[rev-vdW-DF2] CH3NCH2 adsorbed on Si-terminated PtSi(011) (axes b < a < c) (remark: this method missed its lab check on binding energies): harmonic ΔG_ads at 200 °C, 10 Pa = -0.63 eV, harmonic ΔG_ads at 300 °C, 10 Pa = -0.37 eV, harmonic ΔG_ads at 400 °C, 10 Pa = -0.10 eV
[rev-vdW-DF2] CH3CH(CH3)CH3 adsorbed on Si-terminated t-WSi2(112) (remark: this method missed its lab check on binding energies): harmonic ΔG_ads at 200 °C, 10 Pa = 0.70 eV, harmonic ΔG_ads at 300 °C, 10 Pa = 0.92 eV, harmonic ΔG_ads at 400 °C, 10 Pa = 1.13 eV